First-principles data

When Al4P3As [Amm2] (+1% biaxial strain in the (001) plane) is calculated with DFT (LDA), the orientationally averaged effective hole mass (harmonic average) is 0.288 mₑ.

We ran DFT-PBE on monoclinic Y₃Sc₂InN₆ [P2/m] (under uniaxial strain of -1.5% in the [100] direction) and found that its orientationally averaged effective hole mass (harmonic average) is 0.483 mₑ, its ΔE vs. the undeformed cell is 2.723 meV/atom and its longitudinal stress in uniaxial tension (+) or compression (−) is -4.277 GPa.

When a two-dimensional (2D) nanosheet of gallium monotelluride (under an in-plane biaxial strain of -0.5%) is calculated with DFT (LDA), the orientationally averaged effective hole mass (harmonic average) is 0.323 mₑ.

We ran DFT-PBEsol on rhombohedral ordered Mg₀.₂₅Zn₀.₇₅S₀.₇₅Se₀.₂₅ [R3m] (under uniaxial strain of +1.5% in the [11̄00] direction) and found that its orientationally averaged effective hole mass (harmonic average) is 0.378 mₑ, its ΔE vs. the undeformed cell is 1.067 meV/atom and its longitudinal stress in uniaxial tension (+) or compression (−) is 1.190 GPa.